Simulation summary

Compound  Space group  System  Method  Computed bandgap energy [eV]  measured
Ga3AlAs4  Cm  uniaxial [001] strain of +4.5%  GGA-PBEsol  0.4  Ga0.75Al0.25As (alloy, F-43m): band gap = 1.81 eV (film, 300 K, direct, reflectivity)